Computed values

At the RPBE level, Ge₂BC₂ (I4/mmm, no. 139) shows a volume of 13.0 Å³/atom.
At the GGA-PBEsol level, Au₄PbSiP₄ (Amm2, no. 38) shows a volume of 19.8 Å³/atom.
According to rVV10, CrNbS₄ (P6̄m2, no. 187) (+2.4% biaxial strain in the (0001) plane) (remark: doubtful) has a volume of 19.1 Å³/atom.
At the PET-OMAD-S+D3(BJ) (machine-learned potential) level, HfZrO4 (Pc) (-0.5% biaxial strain in the (001) plane) shows a volume of 10.8 Å³/atom.